{"formula": "Y- and Nb-codoped o-ZrO₂ (Pca2₁), Y at 6.25% and Nb at 6.25% of the cation sublattice", "case": "(001) layer, +2% biaxial strain, one quasi-random Zr₂₈Y₂Nb₂O₆₄ structure, lowest polarization-inversion path found with no constraint on the path, 32 formula units", "xc": "HSE06 on r²SCAN+rVV10 geometries", "calculated electronic band gap (at the transition state) [eV]": 4.8}
{"formula": "polar orthorhombic (Pca21) Hf0.5Zr0.5O2 with Sc on 3.12% of the cation sites and F on 1.56% of the anion sites", "case": "stress-free, one quasi-random Zr16Hf15ScO63F cell", "xc": "PBEsol", "remark": "not checked against measurements", "calculated electronic band gap (counting any defect levels) [eV]": 4.0}
{"formula": "a bilayer of WSiGeN4 (N-Si-N-W-N-Ge-N from the bottom) in AbBcBbA BaAcAaB stacking", "case": "sites lettered from the bottom, anions in capitals", "xc": "HSE06 on r²SCAN+rVV10 geometries", "remark": "not checked against measurements", "calculated electronic band gap [eV]": 1.6}
{"formula": "wurtzite Al₀.₇₅Sc₀.₂₅N with substitutional Hf (2.08% of cations) and substitutional C (2.08% of anions)", "case": "zero stress, single Al₃₅Sc₁₂HfCN₄₇ SQS, homogeneous polarization switching via the nonpolar h-BN-like phase", "xc": "HSE06 on r²SCAN+rVV10 geometries", "calculated electronic band gap (at the transition state) [eV]": 2.9}
{"formula": "polar orthorhombic (Pca21) ZrO₂ with Zn on 3.12% of the cation sites and compensating vacancies on 1.56% of the O sites", "case": "(001) layer, 0% biaxial strain, one quasi-random Zr₃₁ZnO₆₃ structure, lowest polarization-inversion path found with no constraint on the path, 32 formula units", "xc": "HSE06 on r²SCAN+rVV10 geometries", "calculated electronic band gap (at the transition state) [eV]": 5.5}
{"formula": "Mg/Ge co-doped zinc-blende GaN (8.33% Mg and 8.33% Ge, as fractions of cation sites)", "case": "zero pressure, one Ga₄₀Mg₄Ge₄N₄₈ SQS", "xc": "HSE06 on r²SCAN+rVV10 geometries", "remark": "this method missed its lab check", "calculated electronic band gap (counting any defect levels) [eV]": 2.8}
{"formula": "wurtzite ZnO with 25% Cd on the cation sublattice", "case": "(0001) layer under equibiaxial strain of -3%, one Zn₃₆Cd₁₂O₄₈ special quasi-random cell, domain-wall-free polarity inversion through the h-BN-like layered structure", "xc": "HSE06 on r²SCAN+rVV10 geometries", "calculated electronic band gap (at the transition state) [eV]": 2.0}
{"formula": "perovskite BaZrO3 with 2 Gd for Ba and 1 Ba vacancy in 8 formula units", "case": "lowest arrangement found, stress-free, space group Pmm2", "xc": "DD-PBE0 on r²SCAN+rVV10 geometries", "remark": "not checked against measurements; 4f levels left out", "calculated electronic band gap [eV]": 5.4}
{"formula": "perovskite SrTiO₃ with 4 Sr replaced by Ca in a supercell of 8 formula units", "case": "one special quasirandom structure, (111) epitaxial film, biaxial misfit strain +2%, P1", "xc": "DD-PBE0 on r²SCAN+rVV10 geometries", "remark": "not checked against measurements", "calculated electronic band gap [eV]": 3.7}
{"formula": "polar orthorhombic (Pca21) Hf₀.₅Zr₀.₅O₂ with Sn on 6.25% of the cation sites", "case": "(111) layer, +2% biaxial strain, one quasi-random Hf₁₅Zr₁₅Sn₂O₆₄ structure, lowest polarization-inversion path found with no constraint on the path, 32 formula units", "xc": "HSE06 on r²SCAN+rVV10 geometries", "calculated electronic band gap (at the transition state) [eV]": 5.7}
{"formula": "Ca/Sn co-doped zinc-blende GaN (8.33% Ca and 8.33% Sn, as fractions of cation sites)", "case": "zero pressure, one Ga₄₀Ca₄Sn₄N₄₈ SQS", "xc": "HSE06 on r²SCAN+rVV10 geometries", "remark": "this method missed its lab check", "calculated electronic band gap (counting any defect levels) [eV]": 2.2}
{"formula": "perovskite-phase SrHfO₃ with 2 indium substituted for hafnium and 1 oxygen vacancy for every 8 formula units", "case": "lowest-energy ordering sampled, stress-free Pm structure", "xc": "PBEsol", "remark": "not checked against measurements", "calculated electronic band gap [eV]": 2.4}
{"formula": "polar orthorhombic (Pca21) HfO₂ with Sn on 6.25% of the cation sites", "case": "(111)-oriented film at +2% epitaxial strain, biaxial, one Hf₃₀Sn₂O₆₄ special quasirandom structure, uniform switching in which polar layers become spacers and vice versa", "xc": "HSE06 on r²SCAN+rVV10 geometries", "calculated electronic band gap (at the transition state) [eV]": 6.2}
{"formula": "perovskite SrZrO₃:Zn,Ta (1 Zn_Zr + 2 Ta_Zr per 8 f.u.)", "case": "lowest-energy config. found, stress = 0, SG P-1", "xc": "HSE06 on r²SCAN+rVV10 geometries", "remark": "not checked against measurements", "calculated electronic band gap [eV]": 4.2}
{"formula": "layered hexagonal (held flat) GaN with Zn on 8.33% of the cation sites and Hf on 8.33% of the cation sites", "case": "clamped to the wurtzite phase's (0001) plane at 0% biaxial strain, one quasi-random Ga40Zn4Hf4N48 cell", "xc": "r2SCAN", "remark": "the same calculation in HSE06 missed its lab check", "calculated electronic band gap (counting any defect levels) [eV]": 1.9}
{"formula": "wurtzite GaN with Lu on 33.3% of the cation sites", "case": "(0001) film at +2% biaxial strain, one quasi-random Ga32Lu16N48 cell, uniform polarization reversal through the layered hexagonal structure", "xc": "HSE06 on r²SCAN+rVV10 geometries", "calculated electronic band gap (at the transition state) [eV]": 2.5}
{"formula": "Sc/W co-doped orthorhombic Pbcn Hf₀.₅Zr₀.₅O₂ with 6.25% Sc and 3.12% W on the cation sites", "case": "zero pressure, one Zr₁₅Hf₁₄Sc₂WO₆₄ SQS", "xc": "HSE06 on r²SCAN+rVV10 geometries", "remark": "not checked against measurements", "calculated electronic band gap (counting any defect levels) [eV]": 4.5}
{"formula": "antipolar Pbca phase of Hf₀.₅Zr₀.₅O₂ with Ge and Ce substituted on 6.25% and 6.25% of the cation sites, respectively", "case": "zero pressure, one Hf₁₄Zr₁₄Ge₂Ce₂O₆₄ SQS", "xc": "r²SCAN+rVV10", "remark": "not checked against measurements", "calculated electronic band gap (counting any defect levels) [eV]": 2.2}
{"formula": "perovskite SrZrO3 with 1 Sc for Zr and 1 F for O in 8 formula units", "case": "lowest arrangement found, stress-free, space group P1", "xc": "DD-PBE0 on r²SCAN+rVV10 geometries", "remark": "not checked against measurements", "calculated electronic band gap [eV]": 5.8}
{"formula": "zinc blende GaN with Be on 25% of the cation sites and Zr on 25% of the cation sites", "case": "stress-free, one quasi-random Ga24Be12Zr12N48 cell", "xc": "LDA", "remark": "the same calculation in HSE06 missed its lab check", "calculated electronic band gap (counting any defect levels) [eV]": 2.0}
{"formula": "rock-salt-structured MgO with 4 Ga-for-Mg substitutions and 2 Mg vacancies among 16 formula units", "case": "lowest-energy config. found, stress = 0, SG C2/m", "xc": "DD-PBE0 on r²SCAN+rVV10 geometries", "remark": "not checked against measurements", "calculated electronic band gap [eV]": 6.7}
{"formula": "single-layer NbOI₂ sheet with the NbOI₂-type lattice", "case": "strain of -2% along the halogen-bridged axis, metal-oxygen chain lattice constant held, relaxed from polar initial positions", "xc": "PBEsol with spin-orbit coupling", "remark": "not checked against measurements", "calculated electronic band gap [eV]": 0.7}
{"formula": "monolayer GaSe-type AlTe on a polar monolayer of α-In2Se3-type In2S3", "case": "1×1 on 1×1 cells, the polar layer strained to fit, the polar layer's dipole away from GaSe-type AlTe, which lies on its sixfold side", "xc": "HSE06 on r²SCAN+rVV10 geometries", "remark": "not checked against measurements", "calculated electronic band gap [eV]": 0.2}
{"formula": "monoclinic HfO₂ (space group P21/c) in which yttrium substitutes for 6.25% of the cations, filling one by one consecutive cation layers normal to b of the polar phase, and 1.56% of the oxygen sites are left empty to compensate", "case": "Hf₃₀Y₂O₆₃ periodic cell, no epitaxial constraint, relaxed lattice", "xc": "HSE06", "remark": "not checked against measurements", "calculated electronic band gap (counting any defect levels) [eV]": 5.3}